Cu2GeSTe2 [Cm, monoclinic] / r2SCAN / N(E) within ~0.4 eV of EF 0.289 states/eV per atom